Simulation summary

## ordered Sc0.2In0.6Ga0.2N (R3m), Al_In center (site 1 of 3), site fraction 1/9
AM05 results
remark: doubtful: it includes the strain energy of another functional's geometry
substitution energy: -2.78 eV

## Cd3Zn3S4Se2 (P1), neutral Se interstitial, 36-atom cell
HSE06 results
calculated widest gap near the Fermi level: 1.962 eV
calculated gap between filled and empty levels: 1.962 eV

## NbP2 (110) surface (C2/m), 12.0 Å thick film
HSE06 results
remark: doubtful: it includes the strain energy of another functional's geometry
surface energy: 1.75 J/m2

## SrZn2Sn2 (P21/m)
r2SCAN+SOC results
density of states within about 0.2 eV of the Fermi level: 0.197 states/eV per atom

## RhPtNiAl3 (P4mm), neutral Al-on-Pt antisite, 24-atom cell
r²SCAN results
density of states within about 0.4 eV of the Fermi level: 0.337 states/eV per atom

## U3ReO12 (Im-3m)
HSE06 results
magnetic moment: 0.06 μB/atom

## Mg2In5Bi (Pbam)
PET-MAD-S 1.6 (machine-learned potential) results
remark: without LO-TO splitting
highest zone-center phonon: 159 cm-1

## CoSn4 (P4/nbm)
GGA-PBEsol results
volume: 21.6 Å³/atom

## Ag3Al (100) surface (C2/m), 6.0 Å thick film
r²SCAN results
surface energy: 1.10 J/m2

## ordered GaP0.125As0.75Sb0.125 (Pm)
r²SCAN results
lattice constant a: 6.985 Å
lattice constant b: 4.031 Å
lattice constant c: 13.36 Å

## TiNi2Si2 (I4/mmm), neutral Ti_Si center, 25-atom supercell, referenced to the pure elements
HSE06 results
remark: doubtful: it includes the strain energy of another functional's geometry
formation energy: 2.24 eV

## ZnSiO3 (Ibam), Bi_Si center, site fraction 1/8
r²SCAN results
calculated widest gap near the Fermi level: 3.055 eV
calculated gap between filled and empty levels: 0.730 eV

## CuI2Br (P21/m)
r²SCAN results
hole mass (harmonic mean over directions): 1.367 m_e

## ordered In0.75Ga0.25Te0.75Se0.125S0.125 (P1)
r²SCAN results
density of states within about 0.4 eV of the Fermi level: 0.375 states/eV per atom

## WV3SeTe7 (R3m), neutral Se_Te center (site 7 of 7), 36-atom supercell, referenced to the pure elements
rVV10 results
formation energy: -0.60 eV

## ordered Cu2CdSiTe3.5Se0.5 (P1)
GGA-PBEsol results
density of states within about 0.4 eV of the Fermi level: 0.248 states/eV per atom
energy of mixing from Cu2CdSiTe4 and Cu2CdSiSe4 in the Aem2 structure: 6.494 meV/atom

## Mg3CdZn2S6 (Cm)
GGA-PBEsol results
lattice constant a: 6.827 Å
lattice constant b: 3.946 Å
lattice constant c: 19.52 Å
density: 3.233 g/cm³
mean distance to the nearest neighbour: 2.387 Å
mean distance from S to its 4 nearest neighbours: 2.419 Å

## CaGeO3 wollastonite, In_Ca center (site 3 of 3), site fraction 1/6
r²SCAN results
lattice constant a: 7.303 Å
lattice constant b: 7.544 Å
lattice constant c: 8.147 Å
mean distance from the doped site to its 6 nearest neighbours: 2.377 Å
change in volume per atom: 0.208 %

## Sc14Hf14Ir20Pd (R3)
GGA-PBEsol results
density of states within about 0.4 eV of the Fermi level: 0.416 states/eV per atom

## Te4BiAs3Cl4 (Cm)
rVV10 results
volume: 29.2 Å³/atom

## FeCo2F6 (P-31m), Al_Co center, site fraction 1/6
OFR2 results
remark: doubtful: the cells may differ in a second way, such as a distortion that only some of them made, so their differences needn't come from the stated change
density of states within about 0.4 eV of the Fermi level: 0.351 states/eV per atom
spin polarisation near the Fermi level: -17.11 %

## BaNbNiAs2 (I-4m2), Bi_As center, site fraction 1/10
PET-OMat-S (machine-learned potential) results
substitution energy: 1.64 eV

## ZnReF6 (R-3)
GGA-PBEsol results
bulk modulus: 23 GPa

## CoPdNi2 (P-6m2), Cu substituting for Pd, 1 in 9
r2SCAN+rVV10 results
remark: doubtful
net spin moment of the cell: 33.86 μB

## Ti3S4Se2 (P3m1), Te_Se center (site 2 of 2), site fraction 1/8
SG4 results
density of states within about 0.4 eV of the Fermi level: 0.305 states/eV per atom

## Au2Cu4Sn3Bi3 (P3m1), Zn_Au center (next to 6 Bi and 2 Cu), site fraction 1/6
r2SCAN+SOC results
remark: doubtful: it includes the strain energy of another functional's geometry
substitution energy: 0.22 eV

## Pb3Sn2SeTe4 (I4/mmm), (100) surface, 6.7 Å film
r²SCAN results
work function: 4.28 eV

## Cu2SnTe3 (010) surface (Imm2), 6.4 Å thick film
r2SCAN+SOC results
remark: doubtful: the gap is so narrow that the bands may be crossed or inverted
calculated band gap: 0.05 eV

## ordered In0.5Ga0.125Al0.375N (P3m1), Sn_Al center (site 3 of 3), site fraction 1/9
HSE06 results
calculated widest gap near the Fermi level: 0.974 eV
calculated gap between filled and empty levels: 0.000 eV

## Zn3AsPO8 (P1)
SCAN+rVV10 results
electron effective mass: 0.38 m_e

## TaNb2W3 (110) surface (P4/mmm), 6.8 Å thick film
GGA-PBEsol results
surface energy: 3.13 J/m2

## LaScPt2Ge2 (11-20) surface (P-3m1), 8.7 Å thick film
WC results
density of states within about 0.2 eV of the Fermi level: 0.567 states/eV per atom